[r2SCAN+rVV10] I4/mmm TiAl₃ (101)/Pna2₁ ZnSiN₂ (010) stack, coincidence cell 2 (remark: this method failed a lab check: work of separation): work of separation = 2.76 J/m2
[HSE06 with r2SCAN's spin-orbit shift] WSeTe/MoSeS heterobilayer: theoretical Eg(MoSeS) = 1.94 eV, theoretical Eg(WSeTe) = 1.49 eV
[r2SCAN+rVV10] Fm3̄m Pt (110)/P4̄3m Cu₃TaTe₄ (110) stack (remark: this method failed a lab check: work of separation): work of separation = 2.57 J/m2
[r2SCAN+rVV10 with HSE06 band edges] 1L-SnSe₂ contacted by Cu (111) (remark: this method failed a lab check: a barrier's change between two contacts, against spectra): n-type Schottky barrier height = 0.0345 eV, p-type Schottky barrier height = 1.40 eV
[r2SCAN+rVV10] Fm-3m Ag(100) on I-4 ZnAl2Se4(001) (remark: this method failed a lab check: work of separation): work of separation = 0.752 J/m2
[r2SCAN+rVV10 with HSE06 band edges] Pm3̄m ScPt₃ (110)/Pbam PbZrO₃ (001) interface (remark: this method failed a lab check: a barrier's change between two metals on one substrate): n-type Schottky barrier height = 1.40 eV, p-type Schottky barrier height = 2.13 eV
[r2SCAN+rVV10] R3̄c RhF₃ (011̄2)/P6₃mc GaN (101̄0) stack: work of separation = 1.58 J/m2, minimum interfacial distance = 1.85 angstrom, interface dipole = 2.08 eV
[r2SCAN+rVV10 with HSE06 band edges] I4̄3m Ca₄Al₆O₁₃ (100)/F4̄3m InAs (100) interface: valence band offset of Ca₄Al₆O₁₃ with respect to InAs = -2.21 eV, conduction band offset of Ca₄Al₆O₁₃ with respect to InAs = 3.09 eV
[r2SCAN with HSE06 band edges] Pd2Si on InP(001) (remark: this method failed a lab check: a barrier's change between two contacts on one III–V crystal; this method failed a lab check: a barrier's change between two nitrides or other such compounds on Si or Ge): n-type Schottky barrier height = 0.349 eV, p-type Schottky barrier height = 0.987 eV
[r2SCAN+rVV10 with HSE06 band edges] F-43m ZnTe(110) on Pnma LaInO3(001): valence band offset of ZnTe with respect to LaInO₃ = 2.33 eV, conduction band offset of ZnTe with respect to LaInO₃ = 0.0126 eV
[r2SCAN+rVV10] Fm3̄m Ir (110)/Fd3̄m YIr₂ (110) stack, coincidence cell 3: work of separation = 5.97 J/m2, minimum interfacial distance = 2.61 angstrom, contact potential difference Φ(Ir) − Φ(YIr₂) = 0.677 eV
[r2SCAN+rVV10] F4̄3m ZnSe (110)/P4mm BaTiO₃ (110) stack, coincidence cell 3: work of separation = 0.783 J/m2, minimum interfacial distance = 1.94 angstrom
[r2SCAN+rVV10 with HSE06 band edges] F4̄3m InSb (110)/Fd3̄m Si (100) interface, coincidence cell 2: valence band offset of InSb with respect to Si = 0.175 eV, conduction band offset of InSb with respect to Si = -0.852 eV; vs lab value: the interface of Si with InSb: valence band offset 0 eV (in size), conduction band offset 0.94 eV (in size, (110) face, amorphous Si overlayer, photoemission)
[r2SCAN+rVV10 with HSE06 band edges] I4/mmm Hf3Te2(001) on P-3m1 Ag2BaS2(0001) (remark: this method failed a lab check: a barrier's change between two metals on one substrate): n-type Schottky barrier height = 1.01 eV, p-type Schottky barrier height = 0.977 eV
[r2SCAN+rVV10] Fm3̄m Au (111)/P6₃/mmc CuAlO₂ (101̄0) stack, coincidence cell 3 (remark: this method failed a lab check: work of separation): work of separation = 0.817 J/m2
[r2SCAN+rVV10 with HSE06 band edges] I4/mmm MoSi₂ (001)/Pnma YCuS₂ (100) interface (remark: this method failed a lab check: a barrier's change between two metals on one substrate): n-type Schottky barrier height = 1.09 eV, p-type Schottky barrier height = 1.56 eV